First-principles data

optB88-vdW//rev-vdW-DF2 gives the reaction Ru(dmbd)(CO)2* → Ru(dmbd)(CO)* + CO* on Ru(0001) (dmbd: 2,3-dimethylbutadiene) (remark: the same calculation in rev-vdW-DF2 missed its lab check) a barrier height from the adsorbed reactant to the transition state of 0.29 eV.